Calculated properties

## RaHCl (P4/nmm)
r2SCAN+rVV10 results
effective hole mass parallel to the ab plane: 6.3 mₑ
hole effective mass along the c axis: 0.80 mₑ

## farringtonite-type Co3(PO4)2
r2SCAN+U results
effective mass of holes at 23° to the bc-plane normal: 5.6 mₑ
b-axis hole mass mh,b: 6.0 mₑ